{"formula": "Mn3Ir", "sg": "Pm-3m", "xc": "GAM", "atomic volume [Å³ per atom]": 16.0}
{"formula": "Ir6Zn3Al2Ga", "sg": "Immm, No. 71", "xc": "SevenNet-l3i5 (machine-learned potential)", "atomic volume [Å³ per atom]": 13.9}